First-principles data

crystal	system	theory	elastic strain energy [meV per atom]	uniaxial membrane stress (negative in compression) [N/m]
NbSnS$_{4}$	isolated sheet, +1.5% in-plane uniaxial strain perpendicular to the shortest lattice vector, other dimensions fixed	PET-OMat-S (machine-learned potential)	1.823	0.984